Computed values

When ordered SnS0.5Se0.5Te (Pm, monoclinic) is calculated with r2SCAN+D3(BJ), the average DOS within approximately ±0.2 eV of the Fermi level is 0.191 states/eV per atom.
When FrCs3I4 (Cmmm, orthorhombic) is calculated with hybrid DFT (HSE06), the frequency of the lowest Γ-point optical mode (negative values denote imaginary frequencies) is 19.72 cm^-1.
When LaRu2Si2N (I4/mmm) (+1.5% uniaxial strain along [110]) is calculated with PET-OMat-S (machine-learned potential), the frequency of the lowest Γ-point optical mode (negative values denote imaginary frequencies) is 49.85 cm^-1.
We ran DFT (r2SCAN) on CrNi4 (I4/m, tetragonal) and found that its frequency of the lowest Γ-point optical mode (negative values denote imaginary frequencies) is 209.8 cm^-1.